Calculated properties

Calculations on a neutral vacant O site (Vac_O) (4-fold site) in Hf2ZrTiO8 [I-42m, tetragonal] (periodic cell with 24 atoms) with HSEsol yield a calculated max. energy gap near EF of 3.069 eV and a calculated E_gap (HOMO-LUMO) of 1.657 eV. Calculations on an Al atom occupying a Cr lattice site (Al_Cr) in Cr2SiTe6 [P-3m1, trigonal] (12.5% Al substitution) with rev-vdW-DF2 yield a near-Fermi-level density of states (DOS, window half-width ≈ 0.4 eV) of 0.547 states/eV per atom, a near-EF spin polarization of 30.31 %, a total spin moment per cell of 16.66 μB and a maximum site-projected spin moment of 2.719 μB. With r²SCAN, we obtain for a sheet of HfTiS2Se2 an ionisation energy of 5.9 eV. Calculations on a neutral Co vacancy in CoP3 [Im-3] (32-atom cell) with GGA-PBEsol yield a near-Fermi-level density of states (DOS, window half-width ≈ 0.4 eV) of 0.210 states/eV per atom.